Simulation summary

Task: estimate the r²SCAN+rVV10 result for beta-antimony(III) bromide.
Answer: ¹²¹Sb quadrupole coupling constant 8.98 mm/s

Task: estimate the r²SCAN+rVV10 result for BaSbO3 (Fm-3m).
Answer: ¹²¹Sb quadrupole coupling constant 0.00 mm/s